Simulation summary

[DFT (r2SCAN)] GaTa4GeC2 (space group No. 187): volume = 14.2 Å³/atom